Simulation summary

According to r2SCAN + Landauer transport, the tin-containing Σ = 3 (111)[1-10] symmetrical tilt (coherent twin) boundary in face-centred cubic Ir (occupying Ir lattice sites, 3.12 solutes per nm²) (remark: this method missed its lab check on pure metals' clean boundaries; may not be converged) has a Δγ$_{GB}$ (specific resistance change from the clean GB) of 0.26 fΩ m², an area-specific resistance of 0.358 fΩ m², a 1 − T̄ (T̄ = mean electron transmission probability) of 40.3 % and an area-normalized Landauer conductance of 1.127 ×10¹⁵ S/m².
According to PBEsol + Landauer transport, Mo solute at the Cu Σ5(210)[001] STGB (fcc) (occupying Cu lattice sites, 3.5 solutes per nm²) (remark: the same calculation in r2SCAN missed its lab check on pure metals' clean boundaries; what a magnetic solute adds depends strongly on the functional; the functionals differ on the solute's moment; may not be converged; its magnetic state is unsure) has a Δγ$_{GB}$ (specific resistance change from the clean GB) of 0.631 fΩ m², an area-specific resistance of 0.771 fΩ m², a 1 − T̄ (T̄ = mean electron transmission probability) of 47.2 % and an area-normalized Landauer conductance of 0.6125 ×10¹⁵ S/m².
According to r2SCAN + Landauer transport, Mg solute at the Σ13(510)[001] symmetric tilt grain boundary of fcc Al (occupying Al lattice sites, 0.82 solutes per nm²) (remark: this method missed its lab check on pure metals' clean boundaries; may not be converged) has a Δγ$_{GB}$ (specific resistance change from the clean GB) of 0.007 fΩ m², an area-specific resistance of 0.305 fΩ m², a 1 − T̄ (T̄ = mean electron transmission probability) of 30.8 % and an area-normalized Landauer conductance of 1.008 ×10¹⁵ S/m².
According to r2SCAN + Landauer transport, the hcp Ru (21-31) twin grain boundary with Cl solute atoms (occupying Ru lattice sites, 1.07 solutes per nm²) (remark: this method missed its lab check on pure metals' clean boundaries; may not be converged) has a Δγ$_{GB}$ (specific resistance change from the clean GB) of 0.049 fΩ m², an area-specific resistance of 0.816 fΩ m², a 1 − T̄ (T̄ = mean electron transmission probability) of 55.3 % and an area-normalized Landauer conductance of 0.6778 ×10¹⁵ S/m².